Al3 As2 Sb1 [P3m1] | PBE | hole conductivity effective mass (directional harmonic mean) 0.216 m0
O4 Si1 Ti1 [I-4] | r²SCAN | hole conductivity effective mass (directional harmonic mean) 1.652 m0